GaN (space group P6_3mc) doped with 9.2×10²⁰ cm⁻³ of Sn replacing 2.08% of the Ga atoms, neutral dopants arranged periodically, fixed undoped r2SCAN cell, without spin-orbit interaction by HSE06 on r2SCAN geometries (remark: not checked against measurements) → Fermi level position with respect to the conduction band edge (E_F − E_c) 1.109 eV
InGaZnO4 (R3m) with Si on 11.1% of the Ga sites (1.4×10²¹ cm⁻³), crystal with Ga and Zn in separate layers, periodic array of neutral dopants, at the undoped r2SCAN lattice, no spin-orbit coupling by r2SCAN (remark: not checked against measurements) → E_F − E_C (rigid-band approximation, undoped host at the same electron concentration) 1.338 eV, rigid-band density of states at the Fermi level of the undoped host at the same electron concentration 2.1e+21 per eV per cm³